Task: estimate the HSE06+D3(BJ) result for a neutral As-on-Se antisite in AsSeCl in C2/m (36-atom cell, from the pure elements) (remark: doubtful: it includes the strain energy of another functional's geometry).
Answer: formation energy E_f 1.35 eV